{"formula": "Mg4RhPd", "sg": "P4/mmm", "xc": "PET-OMAD-S (machine-learned potential)", "remark": "without LO-TO splitting", "maximum zone-center phonon frequency (no LO-TO splitting) [1/cm]": 325}